Crystal, Space group, Case, Method, Result
tetragonal AcCuSb2, I4/mmm, (116) face, PBEsol, surface formation energy 0.87 J/m²
orthorhombic CsNaLiAlO3, Ama2, -, r²SCAN, formation energy from the elements -2.25 eV atom⁻¹
tetragonal CoO (cobalt(II) oxide), P4/nmm, -, r2SCAN+U+rVV10, computed minimum vertical gap between the valence and conduction bands 2.46 eV
orthorhombic YPt3Cu6Au3, Imm2, -, r²SCAN, formation energy from the elements -0.35 eV atom⁻¹
triclinic NiAlO(AsO4), P-1, "neutral Ni vacancy (V_Ni), Ni-rich regime", r2SCAN+U, defect formation energy 4.98 eV
cubic NiPdAl2, Fm-3m, (110) face, RPBE, ΔE_H (RPBE) -0.01 eV
tetragonal Be4ZrN4, P4/nbm, -, r²SCAN, bulk modulus 188 GPa
hexagonal Pb3Mn2V3O12F, P63/m, -, r²SCAN, volumetric mass density 6.22 g/cm³; signed distance to the hull of all other phases (positive above) 63 meV/atom; crystal binding energy relative to isolated atoms 5.23 eV atom⁻¹
hexagonal NaTaSe2, P-6m2, -, r2SCAN+rVV10, elastic shear modulus 40 GPa; elastic modulus 101 GPa
Pb3TiO6, R3, (0001) surface, r²SCAN, surface formation energy 0.05 J/m²
tetragonal Hf2PdN, P4/nmm, -, r²SCAN, volumetric mass density 13.27 g/cm³; signed distance to the hull of all other phases (positive above) 79 meV/atom; crystal binding energy relative to isolated atoms 6.65 eV atom⁻¹; D(E_F) 0.35 per eV per atom
tetragonal Ba4Nb12O19, I4/mmm, -, r²SCAN, volumetric mass density 6.85 g/cm³; signed distance to the hull of all other phases (positive above) 28 meV/atom; crystal binding energy relative to isolated atoms 6.66 eV atom⁻¹; D(E_F) 0.20 per eV per atom
cubic Zr4C3, I4132, -, r²SCAN, net magnetic moment μ 0.00 μ_B/atom
SrCaPrSbO6, P-1, -, r²SCAN, elastic shear modulus 65 GPa; elastic modulus 167 GPa
cubic Bi3InO6, Ia-3, -, r²SCAN, formation energy from the elements -1.32 eV atom⁻¹
cubic Co3ZnN, Pm-3m, -, r²SCAN, maximum magnetic moment on an individual atom 1.18 μ_B; saturation magnetisation μ_0M_s 0.81 T; abs((N_↑ − N_↓)/(N_↑ + N_↓)) at E_F 35 %; energy of the lowest non-ferromagnetic order relative to the ferromagnetic state 42 meV per magnetic atom